Simulation summary

an 8-layer stack of MoSe2 in AbA BcB CaC AbA BcB CaC AbA BcB stacking, sites lettered from the bottom, anions in capitals by LDA (remark: not checked against measurements; the LDA lacks long-range dispersion) → binding energy per pair of adjacent layers 12.81 meV/Å^2
4-layer stack of InSe in AbbA CaaC AccA CbbC stacking, anion positions in capital letters, lowest atomic plane first by LDA (remark: not checked against measurements; the LDA lacks long-range dispersion) → binding energy per pair of adjacent layers 10.07 meV/Å^2
4-layer stack of BN in Ab Ba Ac Ca stacking, anion positions in capital letters, lowest atomic plane first by r2SCAN+rVV10 (remark: not checked against measurements) → binding energy per pair of adjacent layers 21.12 meV/Å^2, ΔV (top vacuum − bottom vacuum) 124.3 mV, out-of-plane 2D polarisation (positive upwards) 1.101 pC/m
4 ML MoS2 film with an AbA-CaC-AbA-BcB stacking pattern, anion positions in capital letters, lowest atomic plane first by r2SCAN+rVV10 (remark: not checked against measurements) → binding energy per pair of adjacent layers 22.04 meV/Å^2
parallel-oriented WSe2 bilayer during a lateral shift of its top layer from AbA BcB to AbA CaC stacking, biaxially strained by +1%, stacking written from the bottom layer up, anion sites capitalized by LDA (remark: not checked against measurements; the LDA lacks long-range dispersion) → interlayer adhesion energy 12.70 meV/Å^2
antiparallel bilayer of WS2 sliding from AbA BaB to AbA CbC stacking, anion positions in capital letters, lowest atomic plane first by r2SCAN+rVV10 (remark: not checked against measurements) → binding energy between AbA BaB-stacked layers 21.96 meV/Å^2, barrier height ΔE for sliding out of the AbA BaB registry 21.95 meV per unit cell, area-normalized sliding barrier from the AbA BaB state 2.517 meV/Å^2, sliding energy barrier from AbA CbC stacking 4.58 meV per unit cell, peak interlayer shear stress on sliding from AbA BaB stacking 561 MPa
parallel bilayer of boron phosphide on MoS2 sliding from AbA Bc to AbA Ca stacking, registry given bottom first, anions in caps, strained to a shared lattice constant a by LDA (remark: not checked against measurements; the LDA lacks long-range dispersion) → interlayer binding energy (in AbA Bc stacking) 13.79 meV/Å²
bilayer of α-In2Se3-type Ga2Se3 (fourfold side up) on α-In2Se3-type Ga2Se3 (fourfold side down) sliding from AbBcA BcAaB to AbBcA CaBbC stacking, anion positions in capital letters, lowest atomic plane first by optB86b-vdW (remark: not checked against measurements; sensitive to the choice of valence shells) → interlayer binding energy (in AbBcA BcAaB stacking) 21.01 meV/Å², peak interlayer shear stress (out of AbBcA BcAaB stacking) 424 MPa
bilayer of α-In2Se3-type In2S3 (fourfold side up) on α-In2Se3-type In2S3 (fourfold side down) sliding from AbBcA BcAaB to AbBcA CaBbC stacking, anion positions in capital letters, lowest atomic plane first by rev-vdW-DF2 (remark: not checked against measurements; sensitive to the choice of valence shells) → interlayer binding energy (in AbBcA BcAaB stacking) 17.00 meV/Å², peak interlayer shear stress (out of AbBcA BcAaB stacking) 416 MPa
3-layer stack of GaS in AbbA CaaC AbbA stacking, anion positions in capital letters, lowest atomic plane first by LDA (remark: not checked against measurements; the LDA lacks long-range dispersion) → binding energy per pair of adjacent layers 8.47 meV/Å^2